Calculated properties

| crystal | case | theory | remark | ¹¹⁵In nuclear quadrupole coupling constant (C_Q) [MHz] |
|---|---|---|---|---|
| InGaZnO4 (amorphous, quench rate = 270 K/ps) | In atom (bonded to 5 O; 3.73 Å from the defect) at an O vacancy holding two H (charge +2; as one H on metal and a hydroxyl; the missing O was bonded to 2 In and 1 Ga; nearest metals Ga at 1.8 Å, In at 2.4 Å, Zn at 2.9 Å, In at 3.0 Å and In at 3.7 Å) | HSE06 on r2SCAN geometries | such values missed their lab check, which had only other elements; a learned potential made the glass | 268 |